At the DD-r²SCAN level, a substitutional Fe impurity at the Ga site paired with a substitutional Mg impurity at the Ga site in hexagonal gallium nitride (in its lowest form at each charge) (remark: not checked against measurements) shows an acceptor ionization energy (0/-) of 0.76 eV, a shift per unit pressure of the (0/-1) defect level measured from the valence band edge, ET − EV of 6 meV/GPa and a pressure coefficient of EC − ε(0/-1) of 31 meV/GPa.
According to hybrid DFT (HSE06), Sn adatom on a freestanding InSe monolayer (remark: such values missed their lab check) has a (2+/+) defect level above the top of the valence band of 0.53 eV, a (2+/+) defect level below the bottom of the conduction band of 1.74 eV, a CTL (+2/+1) w.r.t. vacuum of -5.90 eV, a (+/0) defect level above the top of the valence band of 1.47 eV, a donor ionization energy (+/0) of 0.79 eV and a CTL (+1/0) w.r.t. vacuum of -4.96 eV.
According to hybrid DFT (HSE06), a substitutional Al impurity at the Hf site paired with a substitutional Sn impurity at the Hf site in monoclinic hafnium oxide (in its lowest form at each charge) (remark: not checked against measurements) has a (-/3-) defect level above the top of the valence band of 4.47 eV, a shift per unit pressure of the (-1/-3) defect level measured from the valence band edge, ET − EV of 47 meV/GPa and a pressure coefficient of EC − ε(-1/-3) of -47 meV/GPa.
At the DD-RSH-CAM + a hydrogenic model with r²SCAN's band mass level, a substitutional Bi impurity at the Ba site in tetragonal barium titanate (remark: the perfect host is probably unstable at 0 K; spin-orbit coupling matters here, and is left out) shows a (+/0) defect level above the top of the valence band of 4.31 eV and a donor ionization energy (+/0) of 0.00 eV.